- amorphous Al₂O₃ with 7.2 OH per 100 Å² of surface, reaction O-H* + MoCl5 → O-MoCl4* + HCl at a full inhibitor layer of butylphosphonic acid (bound by BuPO3H2 + OH* → PC4H10O3* + H2O; 5.4 per nm²), 1.11 nm² cell: HSE06-D3(BJ)//r²SCAN+rVV10 (remark: not checked against measurements; from a constrained structure, not a true saddle; one patch of a glass that a learned potential made; the reference layer relaxed to a lower form; the slab has a lower form) transition-state energy referenced to the reactants at infinite separation 8.97 eV, E_TS − E_IS, with the adsorbed state as initial state (IS) 9.58 eV, transition-state energy difference between the inhibited and uninhibited surfaces (inhibited − uninhibited, each at its best site) 10.42 eV
- methylated a-SiO₂ (SiOCH model) with 2.8 Si-CH₃ and 1.4 OH per nm², reaction O-H* + Ru(acac)3 → O-Ru(acac)2* + Hacac (Ru(acac)3 = tris(acetylacetonato)ruthenium) at a full inhibitor layer of bis(dimethylamino)dimethylsilane (bound by SiMe2(NMe2)2 + H* → SiC4H12N* + C2H7N; 0.7 per nm²), 1.45 nm² cell: rev-vdW-DF2//r²SCAN+rVV10 (remark: not checked against measurements; one patch of a glass that a learned potential made; the slab may have a lower form) transition-state energy referenced to the reactants at infinite separation 1.57 eV, ΔE_r for forming the adsorbed products from the non-interacting reactants 1.07 eV, overall reaction energy, separated reactants to separated products 1.54 eV
- amorphous Si₃N₄, surface groups: 4.3 NH₂/nm² + 4.3 NH/nm², reaction RuO4 → RuO4* (in which the surface's Si-N bond parts) at a full inhibitor layer of benzotriazole (bound by benzotriazole + NH2* → C6H4N3* + NH3; 3.4 per nm²), 1.16 nm² cell: optB88-vdW//r²SCAN+rVV10 (remark: not checked against measurements; a structure isn't fully relaxed; from a constrained structure, not a true saddle; its edge-sharing tetrahedra may be unusually reactive; one patch of a glass that a learned potential made; the slab has a lower form) transition-state energy referenced to the reactants at infinite separation 2.81 eV, E_TS − E_IS, with the adsorbed state as initial state (IS) 3.59 eV, transition-state energy difference between the inhibited and uninhibited surfaces (inhibited − uninhibited, each at its best site) 2.62 eV
- bare W(110) slab, reaction [S]* + SiH2(NEt2)2 → NEt2* + [S]SiH2(NEt2) (SiH2(NEt2)2 = bis(diethylamino)silane) at a full inhibitor layer of butanethiol (bound by BuSH → C4H9* + S* + ½ H2; 2.7 per nm²), 1.48 nm² cell: rev-vdW-DF2//r²SCAN+rVV10 (remark: not checked against measurements; from a constrained structure, not a true saddle) transition-state energy referenced to the reactants at infinite separation 2.21 eV, E_TS − E_IS, with the adsorbed state as initial state (IS) 3.04 eV